Ga$_2$B$_4$N$_3$P$_3$ (space group No. 8) | PBE+D3(BJ) | average DOS within approximately ±0.4 eV of the Fermi level 0.084 states/eV per atom
WTa$_4$N$_4$Cl$_4$ (space group No. 156), at 6 GPa | rev-vdW-DF2 | average DOS within approximately ±0.4 eV of the Fermi level 0.471 states/eV per atom
ZrTaWC3 (space group P-3m1), under uniaxial strain of -1.6% in the [1-100] direction | DFT-PBE | average DOS within approximately ±0.4 eV of the Fermi level 0.319 states/eV per atom
BaEuRu4Al6 (space group P6/mmm) | DFT-PBEsol | average DOS within approximately ±0.4 eV of the Fermi level 1.012 states/eV per atom | spin polarization near E$_F$ 32.96 % | maximum local spin moment 6.502 μ_B
Zn$_{13}$Fe (space group No. 12), +1.5% biaxial strain in the (001) plane, other dimensions held | r²SCAN+rVV10 | average DOS within approximately ±0.4 eV of the Fermi level 0.290 states/eV per atom
NbTaN$_2$ (space group No. 174), -0.8% biaxial strain in the (0001) plane | DFT-PBE | average DOS within approximately ±0.4 eV of the Fermi level 0.137 states/eV per atom | energy difference ΔE with respect to the unstrained lattice 3.138 meV per atom | avg. in-plane stress (+ = tension) -5.133 GPa
Pt$_2$FeMo (space group No. 47) | WC | average DOS within approximately ±0.4 eV of the Fermi level 0.866 states/eV per atom | maximum local spin moment 2.570 μ_B
TaSiC$_2$ (space group No. 156), +3% biaxial strain in the (0001) plane | DFT-PBE | average DOS within approximately ±0.4 eV of the Fermi level 0.270 states/eV per atom
RuCo2NiSi8 (space group C2/m), at 9 GPa | DFT-PBE | average DOS within approximately ±0.4 eV of the Fermi level 0.337 states/eV per atom
RuZrHfN$_3$ (space group No. 11) | DFT-PBE | average DOS within approximately ±0.4 eV of the Fermi level 0.329 states/eV per atom
HfNb$_3$O$_8$ (space group No. 21), on the lattice of Nb3TiO8 | DFT-PBEsol | average DOS within approximately ±0.4 eV of the Fermi level 0.329 states/eV per atom
ReMo$_3$S$_4$Se$_4$ (space group No. 156), +1% biaxial strain in the (0001) plane | PBE+D3(BJ) (remark: doubtful) | average DOS within approximately ±0.4 eV of the Fermi level 0.283 states/eV per atom